Simulation summary

| Formula | Functional | Maximum interstitial hole radius (hole center to nearest nucleus) [Å] |
|---|---|---|
| the (42-61) twin boundary in WC-type TaN | r2SCAN meta-GGA | 2.08 |